Simulation summary

According to r2SCAN, Ca1 Ni2 P2 (P4/nmm, #129) (remark: metallic, and in good metals electrons carry most of the heat) has a bulk modulus divided by modulus of rigidity of 2.24, a longitudinal wave velocity of 6.27 km/s, a shear sound velocity of 3.32 km/s, a v_m of 3.71 km/s, a Debye temperature θ_D of 454 K and a κ_L,min of 1.2 W/(m K).